Simulation summary

a-InGaZnO₄ cooled at a rate of 270 × 10¹² K/s, In atom (bonded to 5 O at 2.02 to 2.37 Å), defect-free, quenched sample 8 | r2SCAN with semicore states (remark: such values missed their lab check, which had only other elements; a learned potential made the glass) | indium-115 quadrupolar coupling C_Q: -163 MHz